First-principles data

According to ωB97M-V/SMD//B3LYP-D4, the aqueous cleavage of the Si-N bond of Si(NH2)(OH)2-NHSiH3 (a cluster model of silicon nitride) by two HF (3 further explicit waters, etchant at 1 mol/L, its parts already together, associative path) (remark: this method missed its lab check; no saddle was found, so a constrained structure stands in for it) has a TS3 electronic energy (Si-N bond breaks, vs. free reactants) of -93.3 kJ mol⁻¹.

According to ωB97M-V/SMD//B3LYP-D4, the reaction in which H2O2 in water oxidizes the indium–arsenic bond of the InAs model cluster In(OH)2(H2O)-AsH2 (4 further explicit waters, etchant at 1 mol/L, multistep oxidation) (remark: this method missed its lab check; the vibrations don't confirm a saddle; includes the metal's uptake of water; the metal may hold too few waters) has a TS3 electronic energy (In-As bond breaks, vs. free reactants) of -337.1 kJ mol⁻¹.